Calculations on ZnAl2S4 (Fd-3m, No. 227) with r²SCAN yield a κph,a (300 K, r2SCAN BTE) of 11.78 W/mK, a lattice thermal cond. κ_latt ∥ b (T = 300 K, r2SCAN, Boltzmann eq.) of 11.78 W/mK, a lattice thermal conductivity κL in the c direction at 300 K from the phonon BTE with the r2SCAN functional of 11.78 W/mK, a κ-weighted median phonon MFP (r2SCAN, BTE, 300 K) of 121.6 nm, a κL (avg., isotopically pure, 300 K, r2SCAN-BTE) of 11.96 W/mK and a four-phonon scattering fraction for heat-carrying modes at 300 K from the Boltzmann transport equation with r2SCAN of 4.2 %.

With phonons at Γ and the response to a field (r²SCAN), we obtain for CuGaSeS (I212121, No. 24) a total (electronic + ionic) dielectric constant passed to AMSET of 10.8 and an effective PO phonon energy ħω_PO of 34 meV.

With r²SCAN, we obtain for Ta3AlC2 (P63/mmc, No. 194) a modulus of elasticity in shear of 170 GPa and a Young's modulus of elasticity of 412 GPa.

Calculations on NaAlTe2 (I4/mcm, No. 140) with r²SCAN yield a volume of 29.4 Å³/atom.

Calculations on Ta2Te (P4/nmm, No. 129) with GGA-PBEsol yield a logarithmic average phonon frequency ω_log of 11.3 meV, a clean-limit London penetration depth of 108 nm, a superconducting coherence length in the clean limit of 26 nm, a relative width of the superconducting gap distribution on the Fermi surface of 49 % and a twice the first moment of the Eliashberg function α²F(ω) of 162 meV².

With r²SCAN, we obtain for the (121) MnRh4 surface (I4/m, No. 87) a γ_surf of 2.06 J m⁻².

With r²SCAN, we obtain for Ga3SiCN3 (Pmn21, No. 31) a total magnetic moment per atom of 0.00 Bohr magnetons per atom.

With Boltzmann equation in r²SCAN+rVV10, we obtain for Be2TeSe (I-42d) a relative coherence contribution to the lattice thermal conductivity at 300 K (BTE, r2SCAN) of 0.45 %, a ratio of largest to smallest principal lattice thermal conductivity at 300 K from the phonon Boltzmann equation at the r²SCAN level of 1.01, a minimum principal component of κph(300 K) from the BTE at the r²SCAN level of 44.26 W/mK, a r2SCAN BTE mode-averaged phonon linewidth normalized by frequency at 300 K of 0.25 % and an average lattice thermal conductivity at 300 K (r2SCAN+rVV10) of 44.43 W/mK.